According to transition-state theory on rev-vdW-DF2//r2SCAN+rVV10, the reaction HfCl4 → HfCl3* + Cl* at a full inhibitor layer of benzoic acid (bound by PhCOOH + OH* → C7H5O2* + H2O; 5.0 per nm²), less one molecule per cell, on amorphous HfO2 film surface with an areal OH density of 6.7/nm² (1.19 nm² supercell, gas pressure 10 Pa) (remark: not checked against measurements; from a constrained structure, not a true saddle; one patch of a glass that a learned potential made; the top may be a constrained point on the way into the layer; with estimated vibrations) has a log10 of the rate constant of the reaction from the adsorbed state in s⁻¹ (250 °C) of 3.6.
At the transition-state theory on rev-vdW-DF2//r2SCAN+rVV10 level, the reaction Hacac → acac* + H* (by O-H scission, with the H going to the surface's N; Hacac = acetylacetone (enol)) on uncovered cubic TaN(100) in a distorted form (1.54 nm² supercell, gas pressure 10 Pa) (remark: this method missed its lab check on sticking probabilities; a lower path may exist; a structure isn't fully relaxed; its electronic state is in doubt; the ideal slab's distortion is peculiar to this cell) shows a Arrhenius activation energy of the reaction from the adsorbed state (250 °C) of 1.32 eV, a log10 of the rate constant of the reaction from the adsorbed state in s⁻¹ (250 °C) of 0.4, a log10 of the reverse rate constant in s⁻¹ (250 °C) of 1.0 and a log10 of the forward rate per site in s⁻¹, ignoring the reverse reaction (250 °C) of 0.4.
At the rev-vdW-DF2//r2SCAN+rVV10 level, MoOCl4 adsorbed on amorphous SiO2 with a surface F density of 4.1 nm⁻² (in-plane cell area 1.45 nm²) (remark: not checked against measurements; one patch of a glass that a learned potential made; the slab has a lower form) shows a molecular adsorption energy (negative if bound) of -0.55 eV.
According to rev-vdW-DF2//r2SCAN+rVV10, the reaction Co(CO)3(NO) → O* + C3CoNO3* at a full inhibitor layer of butanethiol (bound by BuSH → C4H9S* + ½ H2; 5.6 per nm²) on pristine (100) surface of TiN (in-plane cell area 1.78 nm²) (remark: not checked against measurements; a higher saddle may lie on the way; an unconfirmed saddle; the inhibitors move aside, over an unknown barrier; the reference layer relaxed to a lower form) has a transition-state energy (relative to the separated reactants) of 2.71 eV and a shift of the transition-state energy by the inhibitor (inhibited less uninhibited surface, each at its best site) of 3.95 eV.
At the optB88-vdW//r2SCAN+rVV10 level, the reaction AlEt3 → AlEt2* + Et* (AlEt3 = triethylaluminium) at a full inhibitor layer of aniline (bound by aniline → C6H6N* + ½ H2; 5.4 per nm²) on bare Cu(111) slab (in-plane cell area 1.48 nm²) (remark: not checked against measurements; a structure isn't fully relaxed; a surface atom is drawn up, over an unknown barrier; an inhibitor lifts off the surface, over an unknown barrier; from a constrained structure, not a true saddle; includes a rearrangement of the surface; the inhibitors move aside, over an unknown barrier) shows a transition-state energy (relative to the separated reactants) of 3.18 eV, an activation barrier (from the adsorbed state) of 3.89 eV and a shift of the transition-state energy by the inhibitor (inhibited less uninhibited surface, each at its best site) of 4.09 eV.
At the transition-state theory on r2SCAN+rVV10 level, the reaction RuCp2 → Ru(C5H5)* + C5H5* (RuCp2 = bis(cyclopentadienyl)ruthenium) on amorphous-like RuO2 layer on Ru(0001) with 3.8 surface OH per nm² (modelling Ru's native oxide) (1.57 nm² supercell, gas pressure 10 Pa) (remark: this method missed its lab check on sticking probabilities; a lower path may exist; a structure isn't fully relaxed; one patch of a glass that a learned potential made; the product can fall back, so it assumes a further step that takes 1 s; the saddle may be that of another motion) shows a log10 of the net rate per site in s⁻¹, ignoring competing reactions (150 °C) of -5.3, a log10 of the net rate per site in s⁻¹, ignoring competing reactions (250 °C) of -6.5, a log10 of the net rate per site in s⁻¹, ignoring competing reactions (350 °C) of -7.7 and a log10 of the net rate per site in s⁻¹, ignoring competing reactions (450 °C) of -8.5.
At the transition-state theory on rev-vdW-DF2//r2SCAN+rVV10 level, the reaction C3H7Si* → C3H7* + Si* at a full inhibitor layer of trichloro(propyl)silane (bound by Si(nPr)Cl3 → SiC3H7* + 3 Cl*; 1.3 per nm²) on bare W(110) (1.48 nm² cell) (remark: r2SCAN+rVV10 missed its lab check on layers' densities and losses; the products may lie far above their lowest places; with estimated vibrations) shows a log10 of the reverse rate constant in s⁻¹ (250 °C) of 10.5.
At the optB88-vdW//r2SCAN+rVV10 level, HfCl4 adsorbed on a full inhibitor layer of butyltrihydroxysilane (bound by Si(nBu)(OH)3 → SiC4H11O3* + ½ H2; 5.1 per nm²), less one molecule per cell, on bare Ru(0001) slab (in-plane cell area 1.57 nm²) (remark: not checked against measurements; it binds more strongly between the inhibitors; the reference layer relaxed to a lower form) shows a molecular adsorption energy (negative if bound) of -0.58 eV.
According to transition-state theory on r2SCAN+rVV10, the reaction [C4H9S]* + MoO2Cl2 → Cl* + [C4H9S]MoO2Cl at a full inhibitor layer of butanethiol (bound by BuSH → C4H9S* + H*; 4.4 per nm²), less one molecule per cell, on clean NiSi(010) (Pnma setting, b the shortest axis) (1.13 nm² supercell, gas pressure 10 Pa) (remark: not checked against measurements; the reference layer relaxed to a lower form; the slab has a lower form; with estimated vibrations) has a log10 of the reaction probability per collision (400 °C) of -0.8.
At the transition-state theory on optB88-vdW//r2SCAN+rVV10 level, tetrakis(dimethylamido)hafnium adsorbed on a full inhibitor layer of butanethiol (bound by BuSH → C4H9S* + ½ H2; 6.5 per nm²), less one molecule per cell, on pristine (110) surface of NiAl (0.92 nm² supercell, gas pressure 10 Pa) (remark: not checked against measurements; the reference layer relaxed to a lower form; with estimated vibrations) shows a log10 of the equilibrium fractional coverage by the intact molecule, ignoring reactions (250 °C) of -5.3.
At the optB88-vdW//r2SCAN+rVV10 level, the reaction MoO2Br* + H2 → (MoO2Br·H2)* (with its H-H bond parted) on model native oxide of W (amorphous WO3, 4.1 OH per nm²) bearing O-MoO2Br* from O-H* + MoO2Br2 → O-MoO2Br* + HBr (in-plane cell area 1.46 nm²) (remark: not checked against measurements; a spin crossing wasn't calculated; one patch of a glass that a learned potential made; the path was followed in a higher electronic state) shows an activation barrier (from the adsorbed state) of 1.86 eV and a transition-state energy (relative to the separated reactants) of 1.72 eV.
At the transition-state theory on rev-vdW-DF2//r2SCAN+rVV10 level, MoO2Cl2 adsorbed on a full inhibitor layer of acetic acid (bound by AcOH → C2H3O2* + ½ H2; 7.2 per nm²), less one molecule per cell, on bare Pt(111) (1.67 nm² cell) (remark: not checked against measurements; with estimated vibrations) shows a Arrhenius activation energy of molecular desorption (400 °C) of 0.45 eV, a log10 of the rate constant of molecular desorption in s⁻¹ (250 °C) of 12.1 and a log10 of the rate constant of molecular desorption in s⁻¹ (400 °C) of 13.1.
At the r2SCAN+rVV10 level, the reaction O-H* + Ru(C6H6)(chd) → O-Ru(chd)(C6H6·H)* (Ru(C6H6)(chd) = (benzene)(1,3-cyclohexadiene)ruthenium) on hydroxylated monoclinic ZrO2 (-111) surface with a bridging OH density of 4.5 nm⁻² (in-plane cell area 1.33 nm²) (remark: this method missed its lab check on barriers; a higher saddle may lie on the way; a lower path may exist) shows an activation barrier (from the adsorbed state) of 2.27 eV and a transition-state energy (relative to the separated reactants) of 1.28 eV.
According to transition-state theory on rev-vdW-DF2//r2SCAN+rVV10 (no better than guessing on published processes), the initial uptake of bis(ethylbenzene)molybdenum with no inhibitor on bare Mo(110) compared with amorphous Al2O3 with 7.2 F per nm² (p_precursor = 10 Pa) (remark: this method missed its lab check on sticking probabilities; first steps on ideal surfaces, not a film's selectivity; one patch of a glass that a learned potential made; the slab has a lower form; this approach missed its lab check on selectivity; uptake on Mo(110) may be too high; uptake on fluorinated Al2O3 is rough) has a log10 of the uptake rate on Mo(110) over that on fluorinated Al2O3 (150 °C) of 19.1, a log10 of the uptake rate on Mo(110) over that on fluorinated Al2O3 (250 °C) of 16.2 and a log10 of the uptake rate on Mo(110) over that on fluorinated Al2O3 (350 °C) of 14.3.
According to transition-state theory on HSE06-D3(BJ)//r2SCAN+rVV10, the reaction Ru(PhEt)(Et-chd) → Ru(PhEt)* + Et-chd (Ru(PhEt)(Et-chd) = (1-ethyl-1,4-cyclohexadiene)(ethylbenzene)ruthenium) on adsorbate-free amorphous Al2O3 (1.11 nm² supercell, gas pressure 10 Pa) (remark: r2SCAN+rVV10 missed its lab check on sticking probabilities; a higher saddle may lie on the way; a lower path may exist; crowded by its periodic images; one patch of a glass that a learned potential made; the saddle may be that of another motion) has a log10 of the reverse rate constant in s⁻¹ (250 °C) of 4.4 and a log10 of the reaction probability per collision (250 °C) of -2.7.
At the transition-state theory on r2SCAN+rVV10 level, the reaction MoCl5 → MoCl4* + Cl* at a full inhibitor layer of aniline (bound by aniline → C6H6N* + H*; 3.6 per nm²) on bare CoSi2(111), ending in a Si-Co-Si trilayer (1.10 nm² cell, gas at 10 Pa) (remark: not checked against measurements; an unconfirmed saddle; the adsorbed precursor is ionized, so this holds only at about one per cell; the product can fall back, so it assumes a further step that takes 1 s; with estimated vibrations) shows a log10 of the net rate per site in s⁻¹, ignoring competing reactions (250 °C) of 4.0, a log10 of the net rate per site in s⁻¹, ignoring competing reactions (400 °C) of 0.4 and a log10 of the net rate per site in s⁻¹, ignoring competing reactions (550 °C) of -2.3.
At the optB88-vdW//r2SCAN+rVV10 level, the reaction Ru(acac)2(CO)2 → RuC12H14O6* (in which the surface's Si-Si bond parts; Ru(acac)2(CO)2 = bis(acetylacetonato)dicarbonylruthenium) on Si(100) (2×1) reconstructed surface with every dimer atom capped by one H (in-plane cell area 2.36 nm²) (remark: not checked against measurements) shows a reaction energy (from the separated reactants to the adsorbed products) of -0.45 eV.
According to transition-state theory on rev-vdW-DF2//r2SCAN+rVV10, the reaction [C4H9S]* + AlCl3 → Cl* + [C4H9S]AlCl2* at a full inhibitor layer of butanethiol (bound by BuSH → C4H9S* + ½ H2; 5.9 per nm²), less one molecule per cell, on bare Mo(110) (1.54 nm² cell, gas at 10 Pa) (remark: not checked against measurements; from a constrained structure, not a true saddle; other bonds change too; the rate leaves out the wait in a deeper state, so may be far too fast; the separated products may be too high; the top may be a constrained point on the way into the layer; with estimated vibrations) has a log10 of the net rate per site in s⁻¹, ignoring competing reactions (150 °C) of -2.6, a log10 of the net rate per site in s⁻¹, ignoring competing reactions (250 °C) of -2.1 and a log10 of the net rate per site in s⁻¹, ignoring competing reactions (350 °C) of -1.7.
At the ωB97M-V//r2SCAN+rVV10 level, tricarbonyl(2,3-dimethylbutadiene)ruthenium adsorbed on (0001) surface of β-Si3N4 bearing 6.0 Si-H bonds and 6.0 NH groups per square nanometer (in-plane cell area 1.50 nm²) (remark: not checked against measurements) shows a molecular adsorption energy (negative if bound) of -0.71 eV.
At the rev-vdW-DF2//r2SCAN+rVV10 level, the reaction C6H11O* + H2 → C6H12O + H* at a full inhibitor layer of 3-hexyne (bound by hexyne + H* → C6H11*; 2.7 per nm²) on amorphous MoO3 with 4.1 OH/nm² (model of the native oxide on Mo) (in-plane cell area 1.46 nm²) (remark: r2SCAN+rVV10 missed its lab check on layers' densities and losses; one patch of a glass that a learned potential made) shows an activation barrier (from the adsorbed state) of 2.33 eV, a transition-state energy (relative to the separated reactants) of 2.24 eV, a reaction energy (from the separated reactants to the adsorbed products) of 1.16 eV, a reaction energy (from the separated reactants to the separated products) of 1.68 eV and a desorption energy of the gaseous product of 0.52 eV.
At the transition-state theory on optB88-vdW//r2SCAN+rVV10 level, the reaction HfCp2Me2 → C12H15Hf* + H* (by C-H scission; HfCp2Me2 = bis(cyclopentadienyl)dimethylhafnium) on bare Co(0001) (0.84 nm² cell, gas at 10 Pa) (remark: r2SCAN+rVV10 missed its lab check on sticking probabilities; crowded by its periodic images; other bonds change too) shows a log10 of the reverse rate constant in s⁻¹ (250 °C) of 7.3.
According to transition-state theory on r2SCAN+rVV10, the reaction Mo(cht)(CO)2* + H2 → Mo(cht)(CO)(H2)* + CO on AlN(0001), with NH2 on three in four of the top Al atoms and NH3 on the rest, carrying the product of Mo(cht)(CO)3 → Mo(cht)(CO)2* + CO (1.00 nm² supercell, gas pressure 10 Pa) (remark: not checked against measurements; the ligand could probably leave far faster unaided; the polar slab has an unscreened field; with estimated vibrations) has a log10 of the prefactor of the reaction from the adsorbed state in s⁻¹ (250 °C) of 11.0 and a log10 of the rate constant of the reaction from the adsorbed state in s⁻¹ (250 °C) of -8.6.